According to PET-OMat-S (machine-learned potential), Fe4Co4SiGe3 (space group P-1) has a formation energy of -0.19 eV per atom.
According to BEEF-vdW, Mn2Fe2Al7 (space group C2/m) has a net magnetization of 0.57 μB/atom.
At the PBEsol+DMFT level, PdPbI6 (space group R-3m) (-0.75% biaxial strain in the (0001) plane) shows a largest lasting magnetic moment of any d shell in the paramagnetic regime of 0.015 μB, a max. d-shell μ_inst of 0.794 μB and a QP mass enhancement of 1.006.
At the r²SCAN+SOC level, SnPb2TeO4Br2 (space group Amm2) (+2.4% biaxial strain in the (100) plane) shows a conduction-band effective mass of 0.37 m_e.
At the PET-MAD-S 1.6 (machine-learned potential) level, V4ZnC2As (space group P-6m2) (-1.5% uniaxial strain along [11-20]) shows a volume per atom of 11.7 Å3/atom.
According to PET-OMat-S (machine-learned potential), BaLaFeTaO6 (space group I-4) has a volume per atom of 13.7 Å3/atom.
At the GGA-PBEsol level, magnesium aluminate (MgAl2O4) (space group Cmcm) (+3.6% biaxial strain in the (001) plane, other dimensions held) shows a total energy per atom referenced to zero strain of 31.79 meV/atom and an average in-plane stress (σxx + σyy)/2 (tensile > 0) of 15.13 GPa.
According to PET-OMAD-S (machine-learned potential), Co8P8Te5Se3 (space group P1) (-1% biaxial strain in the (001) plane) has a total energy per atom referenced to zero strain of 3.272 meV/atom and an average in-plane stress (σxx + σyy)/2 (tensile > 0) of -3.400 GPa.
According to r²SCAN, Ba2Fe3O5 (space group Immm) has a net magnetization of 1.20 μB/atom.
According to GGA-PBEsol, Mg2ScCrO6 (space group C2/m) has a net magnetization of 0.10 μB/atom.
At the PET-OMat-S (machine-learned potential) level, SrIrNi (space group Imma) (+0.8% uniaxial strain along [100]) shows a volume per atom of 18.3 Å3/atom.
According to LDA+SOC, Sb4TeSe3I4 (space group P3m1) (remark: doubtful: it includes the strain energy of another functional's geometry) has a formation energy of -0.42 eV per atom.
At the GGA-PBEsol level, CuGaSnSe4 (space group I-4) shows a volume per atom of 24.3 Å3/atom.
According to rev-vdW-DF2, copper(I) cyanide (CuCN) (space group R3m) has a mh* (harmonic average over directions) of 2.428 m_e, a C11 of 12.20 GPa, a C12 of 4.19 GPa, a C13 of 8.86 GPa and a C33 of 573.3 GPa.
At the PBEsol+DMFT level, Y3Ni3Mg2N2 (space group R-3m) shows a computed electronic band gap of 0.00 eV.
According to GGA-PBEsol, Ti3Ag2Al (space group P4/mmm) has a C33 of 185.6 GPa, a C44 of 87.45 GPa, a νH of 0.323, an isotropic aggregate VP of 5.400 km s⁻¹, a transverse sound velocity vt of the polycrystalline aggregate of 2.761 km s⁻¹ and a Debye temperature from elastic constants of 364.7 K.
At the HSE12 level, silver tetracyanoborate (AgBC4N4) (space group P-43m) shows a computed direct gap Eg,dir of 6.680 eV and a median ħω of optical transitions of 10.36 eV.
At the HSE level, LuSeO3F (space group P-1) (remark: doubtful) shows a volume per atom of 16.3 Å3/atom.
According to r²SCAN+rVV10, C2H8MnN2O4Te2 (space group P21/c) (at 8 GPa) has a mh* (harmonic average over directions) of 0.727 m_e and a maximum local spin moment of 4.226 μB.
According to r²SCAN, Rh8CuNi (space group P4/mmm) (at 8 GPa) has a relative volume change of -2.850 %.
At the DFT-LDA level, MnPd2Ni (space group P4/mmm) (remark: not the ground state) shows a minimum optical phonon frequency ω_min at the Γ point (imaginary modes negative) of 102.8 cm^-1.
At the SevenNet-0 (machine-learned potential) level, NiAg4Cu3 (space group C2/m) shows a volume per atom of 15.0 Å3/atom.
At the GGA-PBEsol level, CoPd2 (space group Cmcm) (spins up-up-down-down) shows a nearest-neighbor distance averaged over all atoms of 2.607 angstrom.
At the r²SCAN level, SrNbNO2 (space group Ima2) (at 15 GPa) shows a volume per atom of 12.4 Å3/atom.
At the DFT-LDA level, AuS (space group P63/mmc) (remark: doubtful) shows a ΔE relative to P21/c of 262.0 meV/atom.
At the r²SCAN+D3(BJ) level, As2S2Se (space group R-3m) shows a formation energy of -0.09 eV per atom.
According to HSE, Ti4SnSe6Te4 (space group P3m1) (on the lattice of Hf4SnSe6Te4) has a computed electronic band gap of 0.00 eV.
According to SCAN, chalcopyrite CuGaSe2 (space group I-42d) (-0.8% biaxial strain in the (110) plane) has a computed electronic band gap of 0.47 eV. In the lab, unstrained CuGaSe2 (I-42d) shows a band gap of 1.68 eV (bulk).
At the GGA-PBEsol level, Pt3CuGe6 (space group R-3m) shows an electronic density of states near the Fermi level (within about 0.2 eV) of 0.335 states/eV per atom.
At the WC level, indium bismuthide (InBi) (space group P4/nmm) (remark: doubtful: the k-mesh, or the interpolation on it, may be too coarse) shows an electronic density of states near the Fermi level (within about 0.2 eV) of 0.266 states/eV per atom and a Fermi-surface average of vF of 6.008 10⁵ m/s.
At the HISS level, YSn3 (space group Cmcm) (at 2 GPa) shows a computed electronic band gap of 0.00 eV.
According to PET-OMat-S (machine-learned potential), Mo2Cu3 (space group P4/nmm) has a K0 of 176 GPa.